Simulation summary

1. non-crystalline SiO2 with 4.1 surface OH groups per square nanometer, dichlorobis(cyclopentadienyl)hafnium adsorbed on a full inhibitor layer of (dimethylamino)trimethylsilane (bound by SiMe3(NMe2) + H* → SiC3H9* + C2H7N; 2.8 per nm²), less one molecule per cell,, 1.45 nm² cell: transition-state theory on HSE06-D3(BJ)//r2SCAN+rVV10 (remark: not checked against measurements; one patch of a glass that a learned potential made; the slab has a lower form; with estimated vibrations) Arrhenius Ea for molecular desorption at 250 °C 0.84 eV, log10 of the molecular desorption rate constant in s⁻¹ at 150 °C 7.6, log10 of the molecular desorption rate constant in s⁻¹ at 250 °C 9.6, log10 of the molecular desorption rate constant in s⁻¹ at 350 °C 10.8
2. bare W(110) slab, methoxo(methyl)bis(methylcyclopentadienyl)hafnium adsorbed, 1.13 nm² cell: transition-state theory on r2SCAN+rVV10 (remark: crowded by its periodic images; the adsorbed molecule has a nearly broken bond) Arrhenius Ea for molecular desorption at 250 °C 3.21 eV, log10 of the frequency factor for molecular desorption in s⁻¹ at 250 °C 21.5, log10 of the molecular desorption rate constant in s⁻¹ at 150 °C -16.7, log10 of the molecular desorption rate constant in s⁻¹ at 250 °C -9.4, log10 of the molecular desorption rate constant in s⁻¹ at 350 °C -4.4, log10 of the molecular desorption rate constant in s⁻¹ at 450 °C -0.9
3. a-Si3N4 surface bearing 4.3 NH2 groups and 4.3 NH groups per nm², aniline adsorbed, 1.16 nm² cell: transition-state theory on optB88-vdW//r2SCAN+rVV10 (remark: not checked against measurements; one patch of a glass that a learned potential made; the reference surface relaxed to a lower form; the slab has a lower form) Arrhenius Ea for molecular desorption at 250 °C 0.87 eV, log10 of the molecular desorption rate constant in s⁻¹ at 150 °C 6.8, log10 of the molecular desorption rate constant in s⁻¹ at 250 °C 8.8, log10 of the molecular desorption rate constant in s⁻¹ at 350 °C 10.1, log10 of the molecular desorption rate constant in s⁻¹ at 450 °C 11.1